Compound  Case  Theory  Remark  Lower limit of log10 r_uptake(Mo(110)) − log10 r_uptake(ZrO2) at 250 °C  Lower limit of log10 r_uptake(Mo(110)) − log10 r_uptake(ZrO2) at 400 °C  Lower limit of log10 r_uptake(Mo(110)) − log10 r_uptake(ZrO2) at 550 °C  Upper limit of log10(R_Mo(110)/R_ZrO2) for uptake at 250 °C  Upper limit of log10(R_Mo(110)/R_ZrO2) for uptake at 400 °C  Upper limit of log10(R_Mo(110)/R_ZrO2) for uptake at 550 °C
bare Mo(110) versus hydroxylated monoclinic ZrO2(-111), with 4.5 bridging OH per nm²  initial uptake of MoCl5 after the inhibitor 3-hexyne (100 Pa; a full layer wherever it stays), precursor at 10 Pa  transition-state theory on rev-vdW-DF2//r2SCAN+rVV10 (no better than guessing on published processes)  this method missed its lab check on sticking probabilities; first steps on ideal surfaces, not a film's selectivity; the limits are for a further step that takes 1 s or no time; this approach missed its lab check on selectivity; uptake on Mo(110) is rough; uptake on ZrO2 is rough  -3.0  -6.3  -8.5  -0.1  -0.8  -1.4